Calculated properties

r2SCAN meta-GGA predicts that orthorhombic PtRhNb (Cmcm) has a wavelength of the dip in reflectivity of 440 nm and a reflectance R(λ_dip) of 54 %.

r2SCAN meta-GGA gives La3IrGa3Sn2 (P-62m) a wavelength of the dip in reflectivity of 520 nm and a reflectance R(λ_dip) of 49 %.

r2SCAN meta-GGA gives cubic NiCoTiMg (F-43m) a wavelength of the dip in reflectivity of 460 nm and a reflectance R(λ_dip) of 51 %.

r2SCAN+rVV10 gives CaSc4Sb5 (Immm) a wavelength of the dip in reflectivity of 700 nm and a reflectance R(λ_dip) of 39 %.

r2SCAN meta-GGA gives hexagonal InCuTb (P-62m) a wavelength of the dip in reflectivity of 420 nm and a reflectance R(λ_dip) of 43 %.

r2SCAN meta-GGA gives tetragonal Zn4CuRh5 (P4/mmm) a wavelength of the dip in reflectivity of 600 nm and a reflectance R(λ_dip) of 49 %.

r2SCAN meta-GGA predicts that tetragonal AgMg3Ba2Ge4 (P-4m2) has a wavelength of the dip in reflectivity of 640 nm and a reflectance R(λ_dip) of 29 %.

r2SCAN meta-GGA gives tetragonal SnZrAg2 (P4/mmm) a wavelength of the dip in reflectivity of 560 nm and a reflectance R(λ_dip) of 44 %.

r2SCAN meta-GGA gives Zr4ZnC2S (P-6m2) a wavelength of the dip in reflectivity of 550 nm and a reflectance R(λ_dip) of 38 %.

r2SCAN meta-GGA predicts that Er3Cu4Ge4 (Immm) has a wavelength of the dip in reflectivity of 520 nm and a reflectance R(λ_dip) of 43 %.

r2SCAN meta-GGA predicts that rhombohedral In2Ag2Mg2Ba (R-3m) has a wavelength of the dip in reflectivity of 600 nm and a reflectance R(λ_dip) of 46 %.

r2SCAN meta-GGA gives rhombohedral OsNi3Ce2 (R-3m) a wavelength of the dip in reflectivity of 410 nm and a reflectance R(λ_dip) of 56 %.

r2SCAN meta-GGA predicts that La4Zn2O (I4/mmm) has a wavelength of the dip in reflectivity of 650 nm and a reflectance R(λ_dip) of 55 %.

r2SCAN meta-GGA gives tetragonal In3Pt4MgBa2 (P-4m2) a wavelength of the dip in reflectivity of 460 nm and a reflectance R(λ_dip) of 41 %.

r2SCAN meta-GGA predicts that cubic Pt4LaSi12 (Im-3) has a wavelength of the dip in reflectivity of 610 nm and a reflectance R(λ_dip) of 39 %.

r2SCAN meta-GGA predicts that tetragonal ZnFeLa2N (P4/mmm) has a wavelength of the dip in reflectivity of 580 nm and a reflectance R(λ_dip) of 49 %.

r2SCAN meta-GGA gives Y4RuPd2 (R-3m) a wavelength of the dip in reflectivity of 570 nm and a reflectance R(λ_dip) of 44 %.

r2SCAN meta-GGA predicts that monoclinic Ga3ZnY (C2) has a wavelength of the dip in reflectivity of 560 nm and a reflectance R(λ_dip) of 59 %.

r2SCAN meta-GGA predicts that ThInH (Cmcm) has a wavelength of the dip in reflectivity of 580 nm and a reflectance R(λ_dip) of 52 %.

r2SCAN meta-GGA predicts that hexagonal Ir3SmB2 (P6/mmm) has a wavelength of the dip in reflectivity of 430 nm and a reflectance R(λ_dip) of 44 %.

r2SCAN+rVV10 gives monoclinic SnY6P2Te3 (C2/m) a wavelength of the dip in reflectivity of 500 nm and a reflectance R(λ_dip) of 29 %.

r2SCAN meta-GGA gives monoclinic PdNa3As3 (C2/m) a wavelength of the dip in reflectivity of 640 nm and a reflectance R(λ_dip) of 28 %.

r2SCAN meta-GGA predicts that BaAgSn (P63/mmc) has a wavelength of the dip in reflectivity of 440 nm and a reflectance R(λ_dip) of 13 %.

r2SCAN meta-GGA gives tetragonal AuPd3Ca2Sb4 (P-4m2) a wavelength of the dip in reflectivity of 540 nm and a reflectance R(λ_dip) of 35 %.